[rev-vdW-DF2] ring cleavage of surface-bound cyclo[CCHCHCHCHCH] to give the open-chain species CHCHCHCHCHC* on Co(0001) (remark: not checked against measurements): Δ_rE for separately adsorbed species = -0.07 eV
[DFT (r2SCAN)] ZnS (F-43m, no. 216), N on S's site at the intrinsic stacking fault on (111), charge -1: net atomic charge of N from Bader analysis, site nearest the fault plane = -1.50 e, d_NN(N), site closest to fault plane = 1.953 Å, Bader charge on N in the bulk-like region far from the fault = -1.49 e, N nearest-neighbour distance far from the fault plane = 1.952 Å